DFT results

Na2BeGeSb2 (space group P3m1) | DFT (PBEsol) | cell volume per atom 25.3 Å³ per atom
PbH3Br (space group Cmc21), at 2.5 GPa | DD-r2SCANH | calculated minimum direct energy gap 4.872 eV
VRhAuZn (space group I4̄m2, tetragonal) | DFT (PBEsol) | mass density 12.24 g/cm^3 | mean distance to the closest neighbouring atom 2.694 Å | a 3.892 Å | cell length c 7.452 Å | V-site bond length averaged over the 12 nearest neighbours 2.714 Å
TiWPt₂Al₄ (space group Pmm2, orthorhombic), ε_biax = -2% in the (001) plane | EAM (force field) (remark: doubtful: it relaxed to a cell whose proportions differ from the given one's by over 8%) | strain energy 5.132 meV per atom | average in-plane stress (σ_xx + σ_yy)/2 (tensile > 0) -2.517 GPa
BaFeCoO₆ (space group P312, trigonal), under an applied pressure of 1.5 GPa | r2SCAN meta-GGA | total magnetic moment per atom 0.56 Bohr magnetons per atom
BeZn₃TeS₃ (space group Amm2, orthorhombic) | PET-OMAD-S+D3(BJ) (machine-learned potential) (remark: without LO-TO splitting) | highest Γ-point phonon frequency 557 cm⁻¹
Mn5B2Sn (space group I4/mcm) | r2SCAN meta-GGA | total magnetic moment per atom 1.39 Bohr magnetons per atom
Y₂Cu₄As₅ (space group I4/mmm, tetragonal), uniaxial ε_[110] = +1.6%, ε_⊥ = 0 | HSE06 hybrid DFT | density of states within about 0.4 eV of the Fermi energy 0.249 states/eV per atom | strain energy 2.303 meV per atom | uniaxial stress (+ tensile, − compressive) 2.441 GPa